{"formula": "SrCo2Ga3", "sg": "Cmcm", "case": "neutral Sr vacancy, 24-atom cell", "xc": "DFT (PBEsol)", "D(E) averaged from about 0.4 eV below to about 0.4 eV above E_F [states/eV per atom]": 0.710}